Computed values

- ordered Ga₀.₅Al₀.₅P₀.₂₅As₀.₇₅ (Cm): DFT (LDA) (remark: doubtful: it includes the strain energy of another functional's geometry) formation enthalpy -0.41 eV per atom
- InNbSn (Cmcm): DFT-PBEsol formation enthalpy -0.04 eV per atom
- Zr2VMo3N6 (P312): DFT (LDA) formation enthalpy -1.45 eV per atom
- CuRh₂Ti (P4/mmm): PET-OMat-S (machine-learned potential) formation enthalpy -0.54 eV per atom
- Ba₂CaO₉SrTa₂ (P-3m1): OFR2 formation enthalpy -3.16 eV per atom
- Ga₂MgSeTe₃ (P1): DFT-r2SCAN formation enthalpy -0.67 eV per atom
- NaMgIrH6 (F-43m): MACE-MPA-0 (machine-learned potential) formation enthalpy -0.44 eV per atom
- HfMo₃N₄ (I4/mmm): DFT-r2SCAN (remark: doubtful) formation enthalpy -0.58 eV per atom
- Al₂Te₆Zn₃ (R3): r2SCAN+D4 (remark: doubtful: it includes the strain energy of another functional's geometry) formation enthalpy -0.54 eV per atom
- Au₂S₃Si (Cc): DFT-r2SCAN formation enthalpy -0.33 eV per atom
- AlGaIn₂NSb₃ (Pmm2): DFT-HSE06 formation enthalpy 0.04 eV per atom
- ordered Sr₀.₅Ca₀.₅ClBr (P-1): SCAN (remark: doubtful: it includes the strain energy of another functional's geometry) formation enthalpy -2.62 eV per atom
- FeIr₄ (I4/m): PET-OMat-S (machine-learned potential) (remark: not the ground state) formation enthalpy -0.05 eV per atom
- ordered Mo₀.₇₅W₀.₂₅N (P-6m2): DFT-PBEsol formation enthalpy -0.46 eV per atom
- Mg2CdZn3O6 (P3m1): DFT-HSE06 formation enthalpy -1.79 eV per atom
- ordered ScIn₀.₅Al₁.₅Sb₃ (Pm): DFT (LDA) (remark: doubtful: it includes the strain energy of another functional's geometry) formation enthalpy -0.27 eV per atom